At the transition-state theory on rev-vdW-DF2//r2SCAN+rVV10 (no better than guessing on published processes) level, the initial uptake of MoCl5 after the inhibitor pyrrole (100 Pa; a layer with a one-molecule gap in each cell wherever it stays) on bare Mo(110) against amorphous Si3N4 having 4.3 NH2 and 4.3 NH sites per nm² (precursor at 10 Pa) (remark: this method missed its lab check on sticking probabilities; first steps on ideal surfaces, not a film's selectivity; one patch of a glass that a learned potential made; the slab has a lower form; this approach missed its lab check on selectivity; uptake on Mo(110) is rough; uptake on Si3N4 is rough) shows a log10[uptake rate on Mo(110) / uptake rate on Si3N4] at 250 °C of 0.0 and a log10[uptake rate on Mo(110) / uptake rate on Si3N4] at 400 °C of 0.5.